Computed values

r2SCAN+rVV10 (on a learned potential's structures, which DFT didn't relax again where its forces were small, with any size correction from that potential's own relaxations) run on PtSbI (P-1), ion: I, by: vacancy, directions: 1 finished: migration barrier for I by vacancies along the easiest path = 0.77 eV
hybrid DFT (HSE06) run on Ba3In3Ge2TaO14 (P3) finished: magnetic moment = 0.00 μB per atom
DFT (r2SCAN) run on cubic NbN(001) finished: surface energy = 1.22 J/m²
HSE06 with spin-orbit coupling run on GaBe2Hg2CuTe6 (P2_1) finished: excess of the least direct gap over the band gap by HSE06 with spin-orbit coupling = 0.00 eV, narrowing of HSE06's band gap by spin-orbit coupling = 0.21 eV
DFT (r2SCAN) run on Y3Ga5O12 (Ia-3d) finished: bulk modulus = 175 GPa; vs experimental value: bulk modulus = 175 GPa (garnet, single crystal, from measured elastic constants, Brillouin scattering)
DFT (r2SCAN) run on Y2Te3(0001) (R-3m) finished: ionization energy = 6.20 eV
DFT (r2SCAN) run on Ti3CoLa3SrO12 (P1), neutral vacancy on the O sublattice, O-rich growth conditions finished: formation energy = 5.58 eV
hybrid DFT (HSE06) run on Mg2YGd2Si3O11N (I-4) finished: calculated least direct gap = 3.68 eV, calculated band gap with spin-orbit coupling = 3.67 eV